Calculated properties

Task: estimate the HLE16 result for trigonal Al2 Ca2 S5 (P-3m1).
Answer: average high-frequency dielectric constant 3.992, n_avg (long-wavelength limit, mean over directions) 1.998 and birefringence n_∥ − n_⊥ relative to the optic axis -0.074

Task: estimate the HSE06+D3(BJ) result for AuSnBi (R-3m).
Answer: formation enthalpy 0.0 eV/atom

Q: What does DFT-PBEsol give for tetragonal Al3 Cu2 Pt1 (P4/mmm)?
A: The K_0 is 148 GPa.

Q: What does MACE-MPA-0 (machine-learned potential) give for Cd2HgZnS4 (Cm)?
A: The atomic volume is 25 A^3/atom.

Q: What does DFT-PBEsol give for TiN (P-6m2)?
A: The magnetic moment per atom is 0.2 μB per atom.

Task: estimate the DFT-PBEsol result for trigonal Ag2 Mg2 Sb4 Sr3 (P-3m1).
Answer: lowest optical phonon frequency at Γ (imaginary shown as negative) 41.35 cm⁻¹

Q: What does r²SCAN+D3(BJ) give for trigonal Hf2 S1 Se5 Sn1 (P3m1) (biaxially strained by -2% in the (0001) plane)?
A: The electron effective mass m* is 0.40 mₑ.

Q: What does PET-MAD-S 1.6+D3(BJ) (machine-learned potential) give for hexagonal Ca6 Si5 Sn1 Sr6 (P-6)?
A: The atomic volume is 30 A^3/atom.